r2SCAN run on NiSi [No. 62], bound C–vacancy pair, with the vacancy on the Si site,, nearest neighbors of C: 5 Ni (remark: not checked against measurements) finished: interstitial C–vacancy binding energy without zero-point correction (positive = attractive) = 1.49 eV, E_bind(C_i–vacancy) incl. ZPE (attraction positive) = 1.53 eV